First-principles data

Neutral Va_W (site 1 of 2) in Cr₂W₃VB₄ (No. 5) (relative to the pure elements, supercell of 30 atoms) was studied in HSE06 (remark: doubtful: it includes the strain energy of another functional's geometry), where its defect formation enthalpy ΔH_f equals 3.36 eV.
Within PET-OMat-S (machine-learned potential), neutral Zn_La in AlZn₃Pt₄La₂ (No. 115) (relative to the pure elements, supercell of 30 atoms) is found to have a defect formation enthalpy ΔH_f of 2.85 eV.
Within LDA, a neutral Ti vacancy (next to 4 Mo, 4 Ni and 6 Ti) in Ti3MoNi2 (P4/mmm) (24-atom cell, from the pure elements) (remark: doubtful: it includes the strain energy of another functional's geometry) is found to have a defect formation enthalpy ΔH_f of 3.40 eV.
Within r2SCAN+SOC, neutral Ba_Ca in CaBaSb (No. 129) (relative to the pure elements, supercell of 24 atoms) (remark: doubtful: it includes the strain energy of another functional's geometry) is found to have a defect formation enthalpy ΔH_f of 0.43 eV.
Neutral Mo_Sb in MoHfSb (No. 139) (relative to the pure elements, supercell of 30 atoms) was studied in PBEsol, where its defect formation enthalpy ΔH_f equals 3.25 eV.
Within PET-OMat-S (machine-learned potential), neutral v_N (5-fold site) in TaLaN₂O (No. 26) (relative to the pure elements, supercell of 40 atoms) is found to have a defect formation enthalpy ΔH_f of 3.57 eV.
Within r2SCAN, a neutral Zr vacancy in CsCuZrSe3 (Cmcm) (36-atom cell, from the pure elements) is found to have a defect formation enthalpy ΔH_f of 6.96 eV.
Within GAM, a neutral Se vacancy in W2S3Se (Imm2) (24-atom cell, from the pure elements) (remark: doubtful: it includes the strain energy of another functional's geometry) is found to have a defect formation enthalpy ΔH_f of 2.06 eV.
Neutral v_Zn in AlZn₂Cu (No. 139) (relative to the pure elements, supercell of 36 atoms) was studied in HSE06 (remark: doubtful: it includes the strain energy of another functional's geometry), where its defect formation enthalpy ΔH_f equals 0.28 eV.
Within PBEsol, neutral v_Cu (site 1 of 4) in SnIn₃Cu₈ (No. 8) (relative to the pure elements, supercell of 36 atoms) is found to have a defect formation enthalpy ΔH_f of 0.86 eV.
Within OFR2, neutral v_Al (site 1 of 2) in ordered Sc₀.₂₅Al₀.₇₅N (No. 38) (relative to the pure elements, supercell of 64 atoms) (remark: doubtful: it includes the strain energy of another functional's geometry) is found to have a defect formation enthalpy ΔH_f of 8.77 eV.
Within r2SCAN+SOC, neutral v_W (next to 4 Ti and 4 W) in W₂TaTi (No. 164) (relative to the pure elements, supercell of 36 atoms) (remark: doubtful: it includes the strain energy of another functional's geometry) is found to have a defect formation enthalpy ΔH_f of 3.80 eV.
Within PET-OMat-S (machine-learned potential), neutral Sn_Ag in Sn₂Ag (No. 139) (Ag-rich environment, 27 atoms per supercell) is found to have a defect formation enthalpy ΔH_f of 0.25 eV.
Neutral v_Hf (site 3 of 4) in ordered HfSe₁.₅Te₀.₅ (No. 156) (relative to the pure elements, supercell of 36 atoms) was studied in vdW-DF-C09 (remark: doubtful: it includes the strain energy of another functional's geometry), where its defect formation enthalpy ΔH_f equals 4.58 eV.
Neutral Au_As in AuK₂AsS₄ (No. 11) (relative to the pure elements, supercell of 32 atoms) was studied in PBEsol, where its defect formation enthalpy ΔH_f equals 3.11 eV.
Within r2SCAN, neutral v_In (site 2 of 6) in In₆SSe₈ (No. 8) (relative to the pure elements, supercell of 45 atoms) (remark: doubtful: it includes the strain energy of another functional's geometry) is found to have a defect formation enthalpy ΔH_f of 3.76 eV.
Within MACE-MPA-0 (machine-learned potential), a neutral O vacancy (site 3 of 4) in Hf2TiSiO8 (Cmm2) (24-atom cell, from the pure elements) is found to have a defect formation enthalpy ΔH_f of 5.37 eV.
Within PET-OMat-S (machine-learned potential), neutral Mg_Bi in Bi₂AuMg₆ (No. 189) (relative to the pure elements, supercell of 27 atoms) is found to have a defect formation enthalpy ΔH_f of 1.23 eV.
Neutral v_Au in GaAuNi₂ (No. 123) (relative to the pure elements, supercell of 32 atoms) was studied in HSE06 (remark: doubtful: it includes the strain energy of another functional's geometry), where its defect formation enthalpy ΔH_f equals 1.70 eV.
Neutral v_K in LiK₂As (No. 63) (relative to the pure elements, supercell of 32 atoms) was studied in MACE-MPA-0 (machine-learned potential), where its defect formation enthalpy ΔH_f equals 0.64 eV.
Neutral v_H (12-fold site) in CdBa₂H₆ (No. 139) (relative to the pure elements, supercell of 45 atoms) was studied in AM05 (remark: doubtful: it includes the strain energy of another functional's geometry), where its defect formation enthalpy ΔH_f equals 1.23 eV.
Neutral v_S (next to 6 Sr) in Bi₂Sr₃S₄Te₂ (No. 166) (relative to the pure elements, supercell of 33 atoms) was studied in r2SCAN+D3(BJ), where its defect formation enthalpy ΔH_f equals 5.54 eV.
Neutral v_Ca in Mn₂CaNAs (No. 63) (relative to the pure elements, supercell of 30 atoms) was studied in r2SCAN, where its defect formation enthalpy ΔH_f equals 4.51 eV.
Neutral Heᵢ in PtPdGe (No. 129) (relative to the pure elements, supercell of 24 atoms) was studied in PBEsol, where its defect formation enthalpy ΔH_f equals 2.00 eV.